Formula & Space group & Case & Theory & Remark & Result \\
\hline
bare β-Si3N4(0001) & - & N atom (bonded to N, and to N and Si of the surface) of intact adsorbed N2O, coverage 0.67 per nm² & r²SCAN+rVV10 & the surface is metastable, as it has a lower form & bond length N-N 1.26 Å; bond length N-N (to the surface) 1.37 Å; bond length N-Si (to the surface) 2.16 Å; height above the adsorbate-free surface's top heavy atom 0.5 Å \\
HfO$_2$ & Pca2$_1$ & N$_{\mathrm{O}}$-N$_{\mathrm{O}}$ complex, charge state +3, on 3-fold and 4-fold coordinated O sites, C1 symmetry & PBEsol at r²SCAN's lattice & - & bond length N-N (at the defect) 1.181 Å \\